{"formula": "orthorhombic B1 Ga1 N1 P1", "sg": "No. 25", "case": "on the lattice of AlBNP", "xc": "r²SCAN+rVV10", "remark": "doubtful: the gap is so narrow that the bands may be crossed or inverted", "computed bandgap energy [eV]": 0.03}
{"formula": "tetragonal As1 Li1 Mn1", "sg": "No. 129", "case": "+1% uniaxial strain along [110]", "xc": "GGA-PBEsol", "strain averaged over the two transverse directions [%]": -0.148}
{"formula": "CaCN2", "sg": "R-3m", "case": "+1% biaxial strain in the (0001) plane", "xc": "GGA-PBE", "conduction-band effective mass [m₀]": 0.62}
{"formula": "monoclinic Ge1 Ni1 Pt3 Si3", "sg": "No. 6", "xc": "PET-OMat-S (machine-learned potential)", "atomic volume [Å^3/atom]": 14.9}
{"formula": "Ge2Sn", "sg": "I-4m2", "xc": "rVV10", "density of states N(E) averaged over approximately EF ± 0.2 eV [states/eV per atom]": 0.108}
{"formula": "tetragonal Nb1 W1", "sg": "No. 141", "case": "-2% biaxial strain in the (110) plane", "xc": "GGA-PBE", "unit-cell edge length a [Å]": 6.479, "lattice parameter c [Å]": 6.344, "calculated density [g/cc]": 13.82, "mean nearest-neighbor separation [Å]": 2.746, "shortest bond length from Nb to its first coordination sphere [Å]": 2.746, "maximum first-shell bond length around niobium [Å]": 2.826}
{"formula": "trigonal Hg1 N2 Si1", "sg": "No. 156", "case": "at 10 GPa", "xc": "GGA-PBE", "unit-cell edge length a [Å]": 3.055, "lattice parameter c [Å]": 5.885, "calculated density [g/cc]": 8.962, "mean nearest-neighbor separation [Å]": 1.836, "shortest bond length from N to its first coordination sphere [Å]": 1.622, "maximum first-shell bond length around nitrogen [Å]": 1.878}
{"formula": "rhombohedral Ag1 Au4 La2 Pb1", "sg": "No. 166", "case": "-1% biaxial strain in the (10-10) plane", "xc": "GGA-PBE", "atomic volume [Å^3/atom]": 23.9}